NaSi4As5 (P21/m, monoclinic) | r²SCAN+rVV10 | total magnetic moment per atom: 0.00 μB per atom
BiMnSbSe2S2 (P21) | r²SCAN+rVV10 | total magnetic moment per atom: 0.00 μB per atom
Mg2Sb4SiI8 (P3m1, trigonal) | r²SCAN+rVV10 | total magnetic moment per atom: 0.00 μB per atom
RbYSeS (R3m) | HSE06+D3 | total magnetic moment per atom: 0.00 μB per atom